Computed values

Compound	Case	Theory	Remark	Result
a-Ga-Zn-O (cation ratio Ga:Zn = 1:5)	O atom (bonded to 4 Zn; 3.55 Å from the defect) at an O vacancy (charge 0; the missing O was bonded to 4 Zn; nearest metals Zn at 1.5 Å, Zn at 1.7 Å, Zn at 2.4 Å, Zn at 2.9 Å and Zn at 3.0 Å)	LAK on r2SCAN geometries	such values missed their lab check; a learned potential made the glass; includes a lasting rearrangement of the glass	¹⁷O quadrupolar coupling constant C_Q -1.71 MHz
a-Ga-Zn-O (cation ratio Ga:Zn = 2:1)	O atom (bonded to 3 Ga; 2.43 Å from the defect) at an O vacancy holding two H (charge 0; as two H on metals; the missing O was bonded to 2 Ga and 2 Zn; nearest metals Zn at 1.7 Å, Ga at 2.0 Å, Ga at 2.2 Å, Zn at 2.4 Å and Zn at 3.5 Å)	LAK on r2SCAN geometries	such values missed their lab check; a learned potential made the glass	¹⁷O quadrupolar coupling constant C_Q 5.32 MHz
a-In-Zn-O (cation ratio In:Zn = 5:1)	O atom (bonded to 4 In; 3.60 Å from the defect) at interstitial H (charge +1; as a hydroxyl; nearest metals Zn at 2.4 Å, In at 2.6 Å, In at 2.7 Å, In at 3.0 Å and In at 3.1 Å)	LAK on r2SCAN geometries	such values missed their lab check; a learned potential made the glass	¹⁷O quadrupolar coupling constant C_Q 1.85 MHz
a-In-Ga-O (cation ratio In:Ga = 1:2)	O atom (bonded to 4 In; 3.64 Å from the defect) at an O vacancy holding two H (charge 0; as two H on metals; the missing O was bonded to 2 Ga; nearest metals Ga at 1.7 Å, Ga at 1.9 Å, Ga at 2.6 Å, In at 3.4 Å and In at 3.5 Å)	DFT (r2SCAN)	such values missed their lab check; a learned potential made the glass; includes a lasting rearrangement of the glass	¹⁷O quadrupolar coupling constant C_Q -2.90 MHz; asymmetry η_Q of the quadrupole coupling tensor 0.68
amorphous In-Ga-Zn-O (In:Ga:Zn = 10:1:1)	O atom (bonded to 3 In; 3.36 Å from the defect) at an O vacancy with one H 3.6 Å away (charge -1; as H on metal; the missing O was bonded to 3 In and 1 Zn; the metals nearest to the vacant site are In at 1.7 Å, In at 2.0 Å, In at 2.3 Å, In at 3.5 Å and In at 3.9 Å)	DFT (r2SCAN)	such values missed their lab check; a learned potential made the glass; it may ionize in a larger cell; metals trap two of the electrons, and in HSE06 such forms are almost never as stable as charge +1	¹⁷O quadrupolar coupling constant C_Q 5.87 MHz; asymmetry η_Q of the quadrupole coupling tensor 0.39
amorphous In-Ga oxide (In:Ga = 3:1)	O atom (bonded to 4 In; 3.44 Å from the defect) at an O vacancy (charge 0; the missing O was bonded to 4 In; nearest metals In at 1.7 Å, In at 2.3 Å, In at 2.6 Å, In at 2.7 Å and Ga at 2.9 Å)	DFT (r2SCAN)	such values missed their lab check; a learned potential made the glass; it may ionize in a larger cell	¹⁷O quadrupolar coupling constant C_Q -2.95 MHz; asymmetry η_Q of the quadrupole coupling tensor 0.79
amorphous In-Ga-Zn-O (In:Ga:Zn = 5:1:3)	O atom (neighbours Zn at 1.98 Å (which has 5 O), In at 2.13 Å (6 O), In at 2.20 Å (4 O), In at 2.23 Å (6 O); 3.9 Å from the defect) at an O vacancy holding one H (charge -1; as H on metal; the missing O was bonded to 4 In; nearest metals In at 1.8 Å, In at 1.9 Å, In at 2.1 Å, In at 2.8 Å and Ga at 3.7 Å)	DFT (r2SCAN)	such values missed their lab check; a learned potential made the glass; it may ionize in a larger cell; metals trap two of the electrons, and in HSE06 such forms are almost never as stable as charge +1; the sign means little, as η is near 1	¹⁷O quadrupolar coupling constant C_Q 3.11 MHz; asymmetry η_Q of the quadrupole coupling tensor 0.94
glassy In₂O₃	O atom (bonded to 4 In; 3.07 Å from the defect) at an O vacancy (charge +2; the missing O was bonded to 4 In; nearest metals In at 2.1 Å, In at 2.1 Å, In at 2.6 Å, In at 3.0 Å and In at 3.5 Å)	HSE06 on r2SCAN geometries	such values missed their lab check; a learned potential made the glass	¹⁷O quadrupolar coupling constant C_Q 1.99 MHz
amorphous In-Ga-Zn-O (In:Ga:Zn = 2:3:1)	O atom (bonded to 1 In, 1 Ga and 2 Zn; 3.45 Å from the defect) at an O vacancy with one H 4.2 Å away (charge -1; as H on metal; the missing O was bonded to 2 In and 2 Ga; the metals nearest to the vacant site are In at 1.6 Å, Zn at 1.8 Å, Ga at 1.9 Å, Ga at 3.1 Å and Ga at 3.6 Å)	DFT (r2SCAN)	such values missed their lab check; a learned potential made the glass; it may ionize in a larger cell; metals trap two of the electrons, and in HSE06 such forms are almost never as stable as charge +1	¹⁷O quadrupolar coupling constant C_Q 2.88 MHz; asymmetry η_Q of the quadrupole coupling tensor 0.30
amorphous Ga-Zn oxide (Ga:Zn = 1:1)	O atom (bonded to 1 Ga and 2 Zn; 3.87 Å from the defect) at an O vacancy holding two H (charge +2; as one H on metal and a hydroxyl; the missing O was bonded to 1 Ga and 2 Zn; nearest metals Ga at 1.7 Å, Zn at 2.1 Å, Zn at 2.1 Å, Zn at 2.9 Å and Zn at 3.8 Å)	DFT (r2SCAN)	such values missed their lab check; a learned potential made the glass	¹⁷O quadrupolar coupling constant C_Q 5.19 MHz; asymmetry η_Q of the quadrupole coupling tensor 0.34
amorphous In-Ga-Zn-O (In:Ga:Zn = 2:1:3)	O atom (bonded to 2 In and 1 Zn; 2.39 Å from the defect) at interstitial H (charge -1; as H on metal; nearest metals Zn at 1.6 Å, In at 1.9 Å, In at 3.1 Å, In at 3.3 Å and Zn at 3.5 Å)	LAK on r2SCAN geometries	such values missed their lab check; a learned potential made the glass; usually not the lowest form at this charge	¹⁷O quadrupolar coupling constant C_Q 4.52 MHz
a-In-Zn-O (cation ratio In:Zn = 1:5)	O atom (bonded to 1 In and 3 Zn at 1.96 to 2.10 Å), quenched sample no. 4, free of defects	LAK on r2SCAN geometries	such values missed their lab check; a learned potential made the glass; the sign means little, as η is near 1	¹⁷O quadrupolar coupling constant C_Q 3.03 MHz
glassy Ga₂O₃	O atom (bonded to 3 Ga at 1.80 to 2.10 Å), quenched sample no. 6, free of defects	LAK on r2SCAN geometries	such values missed their lab check; a learned potential made the glass	¹⁷O quadrupolar coupling constant C_Q 4.63 MHz
amorphous In-Ga-Zn-O (In:Ga:Zn = 1:4:1)	O atom (bonded to 3 Ga; to 2 Ga without the defect; 3.47 Å from the defect) at an O vacancy (charge 0; the missing O was bonded to 3 Ga; nearest metals Ga at 1.4 Å, Ga at 1.7 Å, Ga at 2.0 Å, Ga at 3.3 Å and Ga at 3.7 Å)	DFT (r2SCAN)	such values missed their lab check; a learned potential made the glass; includes a lasting rearrangement of the glass	¹⁷O quadrupolar coupling constant C_Q 5.48 MHz; asymmetry η_Q of the quadrupole coupling tensor 0.28
low-density non-crystalline InGaZnO₄ (mass density 5.53 g/cm³)	O atom (bonded to 3 In and 1 Ga; 3.10 Å from the defect) at an O vacancy with one H 2.5 Å away (charge -1; as H on metal; the missing O was bonded to 4 In; the metals nearest to the vacant site are In at 1.9 Å, In at 2.0 Å, In at 2.5 Å, In at 2.7 Å and Ga at 3.6 Å)	DFT (r2SCAN)	such values missed their lab check; a learned potential made the glass; metals trap two of the electrons, and in HSE06 such forms are almost never as stable as charge +1; includes a lasting rearrangement of the glass; the sign means little, as η is near 1	¹⁷O quadrupolar coupling constant C_Q -2.06 MHz; asymmetry η_Q of the quadrupole coupling tensor 0.94
amorphous In-Ga oxide (In:Ga = 1:1)	O atom (bonded to 1 In and 2 Ga; 3.46 Å from the defect) at interstitial H (charge -1; as a hydroxyl; nearest metals Ga at 2.3 Å, In at 2.6 Å, In at 2.7 Å, Ga at 2.7 Å and Ga at 2.7 Å)	HSE06 on r2SCAN geometries	such values missed their lab check; a learned potential made the glass; metals trap two of the electrons, and in HSE06 such forms are almost never as stable as charge +1; includes a lasting rearrangement of the glass	¹⁷O quadrupolar coupling constant C_Q 5.44 MHz